Computed values

r²SCAN gives ScSbO4 in Cmmm a STH level depth of 0.87 eV, an E_ST(h⁺) of 0.16 eV and a STH level depth on oxygen of 0.87 eV.